crystal; space group; case; theory; density of states within about 0.4 eV of the Fermi level [states/eV per atom]
B7N5P2; R3m; point defect Si_B (site 5 of 7), with 3.57% silicon; GFN1-xTB (tight binding); 0.141